Crystal & Space group & System & Theory & Remark & Static ε$_r$ \\
\hline
RbPtO$_6$Cl & No. 149 & -0.5% axial strain in the [0001] direction & DFT-PBEsol & - & 9.1 \\
BeCd$_2$ZnSe$_4$ & No. 160 & - & DFT-PBEsol & doubtful & 10.7 \\
BeZn$_2$S$_3$ & No. 160 & - & DFT-PBEsol & - & 8.5 \\
SrLa2SnO6 & R3 & at 4 GPa & DFT-PBEsol & - & 18.2 \\
Rb$_2$ZnGeSe$_4$ & No. 121 & -3% biaxial strain parallel to (100), zero out-of-plane strain & DFT (r2SCAN) & - & 7.8 \\
CsScSSe & R3m & - & DFT-PBEsol & - & 15.6 \\
RbAg$_2$AuS$_2$ & No. 12 & - & DFT-PBEsol & - & 9.0 \\
Cu3ScIn2O6 & C2/m & - & DFT-PBEsol & doubtful: it relaxed to a cell whose proportions differ from the given one's by over 8% & 10.6 \\